Simulation summary

hafnium tantalum niobium carbide (Hf2TaNbC4) (space group C2/m), under biaxial strain of -1.5% in the (001) plane; GGA-PBEsol; density of states within about 0.2 eV of the Fermi energy: 0.281 states/eV per atom; strain energy: 11.37 meV per atom; avg. in-plane stress (+ = tension): -10.76 GPa
Ni3PdGeSi3 (space group Pm); revPBE; density of states within about 0.2 eV of the Fermi energy: 0.322 states/eV per atom
hafnium rhodium germanide (HfRhGe) (space group P-62m), under biaxial strain of +3% in the (10-10) plane; r2SCAN meta-GGA; density of states within about 0.2 eV of the Fermi energy: 0.522 states/eV per atom; strain energy: 25.60 meV per atom; avg. in-plane stress (+ = tension): 8.263 GPa
tantalum niobium molybdenum phosphide (Ta2NbMoP4) (space group P3m1), +4.5% biaxial strain in (0001), no Poisson relaxation; WC; density of states within about 0.2 eV of the Fermi energy: 0.325 states/eV per atom; strain energy: 74.42 meV per atom; avg. in-plane stress (+ = tension): 15.79 GPa